Calculations on Si$_{2}$GeO$_{6}$ (C222) with rigid-ion Morse (force field) (remark: doubtful: the cell and its end members may not have kept one structure) yield an energy of mixing from SiO2 and GeO2 in the P6222 structure of 7.223 meV/atom.